| Crystal | Symmetry | Theory | Ratio of the second-greatest to the greatest of the three principal plasma energies | Share of sunlight that a flat surface absorbs [%] | Transmittance of daylight through a film 10 nm thick [%] | Plasmonic quality −ε1/ε2 at 633 nm | Reflectance at 633 nm [%] | Contrast of the reflectance between polarisations at 633 nm [points] |
|---|---|---|---|---|---|---|---|---|
| Ti4GaC2 (titanium gallium carbide) | Cmcm, no. 63 | r2SCAN+rVV10 | 0.60 | 49 | 25 | 0.00 | 46 | 5 |
| Ta2Te (tantalum telluride) | P4/nmm, no. 129 | r2SCAN+rVV10 | 1 | 48 | 22 | 0.00 | 53 | 5 |